DFT results

Ge₇STe₆ [R3̄m], on the lattice of Sn7STe6 by DFT (PBEsol) => lowest zone-center optical phonon frequency (negative if imaginary) -146.6 cm-1
CaMgAgAuCd [C222₁] by PET-OMAD-S (machine-learned potential) => lowest zone-center optical phonon frequency (negative if imaginary) 23.62 cm-1
Sr2Sc2O5 [P4/mmm] by hybrid DFT (HSE06) => lowest zone-center optical phonon frequency (negative if imaginary) -44.10 cm-1
ThSi2-type YSi2 [I41/amd] by rev-vdW-DF2 => lowest zone-center optical phonon frequency (negative if imaginary) 94.27 cm-1